{"formula": "SiO2", "sg": "P6322", "case": "neutral Li interstitial (Li(i)), 36-atom cell", "xc": "GGA-PBE", "calculated widest gap near the Fermi level [eV]": 5.113, "calculated gap between filled and empty levels [eV]": 0.000, "measured": "undoped SiO2 (quartz, P3121): band gap 9.0 eV (approximate)"}